When a sheet of TaPtSe5 (Cmcm) (1 layer) is calculated with r2SCAN (remark: doubtful), the work function is 5.61 eV.

When the (110) surface of Y3Au2Ge4 (C2/m, No. 12) (film 8.0 angstroms in thickness) is calculated with PBEsol, the work function is 3.64 eV.

When a (010) film of MgSc3Zn (about 10 Å thick ({001} on the underlying tetragonal axes), with Li for the outermost Sc) is calculated with r2SCAN, the work function is 3.15 eV.

We ran r2SCAN on the (100) surface of Zr8Au (I4/mmm, No. 139) (film 4.8 angstroms in thickness) and found that its work function is 3.35 eV.

When the (101) surface of Sc5PtNi4 (P4/mmm) (9.3 Å film) is calculated with vdW-DF3-opt2, the work function is 3.93 eV.

We ran PBEsol on a (100)-oriented film of Nb2Se (thickness ≈ 14 Å, V substituted for the outermost Nb) and found that its work function is 4.03 eV.

When the (11-20) surface of HfTiPd4Al2 (P-6m2, No. 187) (film 4.2 angstroms in thickness) is calculated with PBEsol, the work function is 4.62 eV.

We ran BEEF-vdW on the (110) surface of Mg3Zn2Sn (P4/mmm) (9.4 Å film) and found that its work function is 3.89 eV.

When the (110) surface of RhPdZnGa (P4mm) (10.7 Å film) is calculated with HSE12, the work function is 4.82 eV.

When a (010)-oriented film of RuCuO4 (approximately 9 Å in thickness, {100}-oriented with respect to the parent tetragonal axes) is calculated with LDA, the work function is 6.57 eV.

When the (001) surface of Ti5Co6Ni (Immm, No. 71) (film 5.9 angstroms in thickness) is calculated with PBEsol, the work function is 4.50 eV.

When the (100) surface of PtNi8 (I4/mmm) (11.2 Å film) is calculated with HSE06 (remark: doubtful: the cells may be in different spin or electronic states, so their differences needn't come from the stated change), the work function is 4.25 eV.

We ran LDA on the (11-20) surface of Zr4CuC2N (R-3m) (6.6 Å film) and found that its work function is 3.32 eV.

When the (110) surface of TiMnAl2 (P4/mmm, No. 123) (film 3.9 angstroms in thickness) is calculated with SOGGA, the work function is 4.22 eV.

When the (100) surface of LaRhSn2 (Cmcm, No. 63) (film 11.3 angstroms in thickness) is calculated with r2SCAN+D3(BJ)-ATM, the work function is 3.75 eV.

We ran WC on a (001)-oriented film of Co2Pt (thickness ≈ 11 Å, Ni substituted for the outermost Co) and found that its work function is 4.94 eV.

When the (010) surface of TaMn2B4 (Immm, No. 71) (film 7.8 angstroms in thickness) is calculated with r2SCAN (remark: doubtful), the work function is 4.92 eV.

When the (110) surface of NbRhCuIn (F-43m) (8.9 Å film) is calculated with PBEsol, the work function is 4.38 eV.

When the (110) surface of MnRhTe (F-43m, No. 216) (film 4.3 angstroms in thickness) is calculated with PBEsol, the work function is 4.36 eV.

When the (11-20) surface of TiVMo2N4 (P3m1, No. 156) (film 7.0 angstroms in thickness) is calculated with r2SCAN, the work function is 3.78 eV.

When the (010) surface of SrMg5Pd2 (Immm) (12.2 Å film) is calculated with r2SCAN, the work function is 3.26 eV.

We ran r2SCAN+D3(BJ)-ATM on the (110) surface of Sr2Ir (Fm-3m, No. 225) (film 10.1 angstroms in thickness) and found that its work function is 2.89 eV.

When the (10-10) surface of LaRuIn (P-62m) (6.4 Å film) is calculated with r2SCAN, the work function is 2.76 eV.

We ran r2SCAN+SOC on the (010) surface of Ir5Pt (Cmmm, No. 65) (film 5.8 angstroms in thickness) and found that its work function is 5.55 eV.